Crystal, Functional, Remark, Result
"adsorbed Pt monomer on compressively strained Cu(110) (3%, biaxial)", transition-state theory on PBEsol with r2SCAN+rVV10's prefactor, "not checked against measurements; the adatom is metastable, as it's lower once it enters or rearranges the surface; the prefactor is assumed, and may be tenfold off; only a scale, as the barrier is under 3 kT", Γ_ex per path for adatom exchange with a surface atom at 400 °C 9.9e+10 s⁻¹
single iridium atom on the (100) face of silver, transition-state theory on r2SCAN+rVV10, "this method missed its lab check on barriers; functionals disagree on its spin; the prefactor is assumed, and may be tenfold off", Γ_ex per path for adatom exchange with a surface atom at 25 °C 950000 s⁻¹; Γ_ex per path for adatom exchange with a surface atom at 100 °C 2e+07 s⁻¹; Γ_ex per path for adatom exchange with a surface atom at 250 °C 6.2e+08 s⁻¹; Γ_ex per path for adatom exchange with a surface atom at 400 °C 4.2e+09 s⁻¹
single osmium atom on the (111) face of aluminum, transition-state theory on r2SCAN+rVV10, "this method missed its lab check on barriers; it's partly embedded in the top layer; the prefactor is assumed, and may be tenfold off; only a scale, as the barrier is under 3 kT", Γ_ex per path for adatom exchange with a surface atom at 25 °C 5.6e+11 s⁻¹; Γ_ex per path for adatom exchange with a surface atom at 100 °C 1.1e+12 s⁻¹; Γ_ex per path for adatom exchange with a surface atom at 250 °C 2.8e+12 s⁻¹; Γ_ex per path for adatom exchange with a surface atom at 400 °C 4.8e+12 s⁻¹
a single Mg adatom on Au(111), transition-state theory on PBEsol with r2SCAN+rVV10's prefactor, "the same calculation in r2SCAN+rVV10 missed its lab check on barriers; the prefactor is assumed, and may be tenfold off", Γ_ex per path for adatom exchange with a surface atom at 25 °C 0.15 s⁻¹; Γ_ex per path for adatom exchange with a surface atom at 100 °C 70 s⁻¹; Γ_ex per path for adatom exchange with a surface atom at 250 °C 78000 s⁻¹; Γ_ex per path for adatom exchange with a surface atom at 400 °C 3.8e+06 s⁻¹